Compound, Space group, System, Method, Remark, Result
HgAsP, Pna2_1, -, DFT-r2SCAN, -, shear modulus 25 GPa; Young's modulus 64 GPa
Lu2Ta3N4, P6_3/mmc, compare: mixture, DFT-PBEsol, -, volume in PBEsol 12.19 Å³ per atom; formation energy in PBEsol -1.506 eV per atom
ScZrN2, R-3m, spin-orbit: if heavy, DFT-r2SCAN, -, "phonon-limited resistivity at 300 K along the best direction in r2SCAN, with any correction for spin-orbit coupling 12.97 μΩ cm; ratio of the highest to the lowest resistivity by direction in r2SCAN, with any correction for spin-orbit coupling 1.08; phonon-limited resistivity at 77 K by Ziman's formula in r2SCAN, with any correction for spin-orbit coupling 0.72 μΩ cm; rise of the phonon-limited resistivity with temperature at 300 K 0.476 % per K; Drude lifetime of the electrons at 300 K in r2SCAN, with any correction for spin-orbit coupling 8.6 fs; plasma energy in r2SCAN, with any correction for spin-orbit coupling 6.55 eV"
BeGaAsTe, R3m, (01-18) surface, r²SCAN+rVV10, -, surface energy 0.7 J/m2
BaZn2P2, P-3m1, -, DD-r²SCANH with spin-orbit coupling, -, theoretical band gap 1.3 eV
CsBa2Br5, Cmcm, -, DFT-HSE06, -, magnetic moment 0.0 μB/atom
Rb2BiSbF8, P21, -, DD-r²SCANH with spin-orbit coupling, -, theoretical band gap 6.7 eV
Ba4Zr2SnTeO12, R3, -, "r²SCAN with independent particles and HSE06's gap, where absorption reaches 1 per μm", "by direct transitions alone, 0.20 eV above the indirect gap", photon energy at which absorption reaches 1 per μm 3.49 eV
HfGe4S6, R3c, -, r²SCAN+rVV10, -, formation energy -0.5 eV/atom
Mn2Fe3Al3, Cmmm, -, DFT-r2SCAN, -, formation energy -0.2 eV/atom
CsMgH3, P6_3/mmc, -, DFT-r2SCAN, -, formation energy -0.3 eV/atom
CaNb2O6, C2/m, -, r²SCAN+U, -, bulk modulus 103 GPa
CdAs2, I4_122, "temperature: 900, bands: hse06, doping: 19", "Boltzmann transport at a constant relaxation time (r²SCAN's bands fitted to HSE06's, with spin-orbit coupling)", -, Seebeck coefficient with 10¹⁹ electrons per cm³ at 900 K from the bands alone -324 μV/K; conductivity mass with 10¹⁹ electrons per cm³ at 900 K 0.22 mₑ; complexity factor with 10¹⁹ electrons per cm³ at 900 K 2.5; peak power factor with electrons at 900 K for 10 fs 28.8 μW/(cm K²); peak power factor with electrons at 900 K for 10 fs along the best axis 46.7 μW/(cm K²); ratio of the best axis's peak power factor with electrons at 900 K to the worst axis's at that doping 2.4
Hf3Ti7O20, P2_1/c, -, DFT-HSE06, -, magnetic moment 0.0 μB/atom
ScAl3N4, Amm2, -, DFT-r2SCAN, -, formation energy -1.6 eV/atom
CuAu-ordered Ga2AsP, P-4m2, -, BSE on r²SCAN, -, linear dichroism of the P K edge 0.09 Mb; depth of the P K edge's first peak under the conduction band by the Bethe-Salpeter equation -0.6 eV